DFT results

crystal & symmetry & case & method & remark & result \\
\hline
Ba3Sr3Ge2O2 & R-3m & - & AM05 & - & volume 27.8 Å³/atom \\
As$_2$O$_3$ & P2$_1$, #4 & 2D sheet, layer count 2 & r²SCAN-L & - & ionization energy 6.02 eV \\
Mg3ZnC4N8 & R-3m & - & DSH & - & calculated band gap 5.45 eV \\
(11-20) Co$_3$Al surface & P-6m2, #187 & 6.4-Å-thick slab & PBEsol & - & density of states within about 0.2 eV of the Fermi level 1.020 states/eV per atom; spin polarisation near the Fermi level -51.05 %; largest spin moment on one atom 1.880 μB \\
InAlSe$_2$ & Pnma, #62 & - & HSE06 & - & mean electron mass 0.28 m_e \\
(1 0 0) Rh$_2$InSn surface & I4/mmm, #139 & 4.4-Å-thick slab & r2SCAN & - & work function 4.54 eV \\
CrNi2 & I4/mmm & (001) surface, 5.3 Å film & HISS & - & density of states within about 0.2 eV of the Fermi level 0.703 states/eV per atom \\
Y$_6$RhTe$_2$ & P31m, #157 & neutral Te$_{i}$, calculated in a cell of 27 atoms & PBEsol & - & density of states within about 0.4 eV of the Fermi level 0.810 states/eV per atom \\
LiLa2RuO6 & P21/c & neutral H interstitial, 40-atom cell, from the pure elements & MACE-MPA-0 (machine-learned potential) & not the ground state & defect formation energy -0.70 eV \\
(10-10) MoNiAs surface & P-62m, #189 & 15.5-Å-thick slab & HSE06 & - & calculated band gap 0.00 eV \\
Gd2B3C2 & Cmmm & (100) surface, 8.5 Å film & r2SCAN & - & net moment 2.13 μB/atom \\
FeNi$_2$GeO$_6$ & R3, #146 & neutral Ge$_{i}$, calculated in a cell of 40 atoms & AM05 & - & density of states within about 0.4 eV of the Fermi level 0.481 states/eV per atom; spin polarisation near the Fermi level -19.03 %; net spin moment of the cell 33.46 μB; largest spin moment on one atom 3.882 μB \\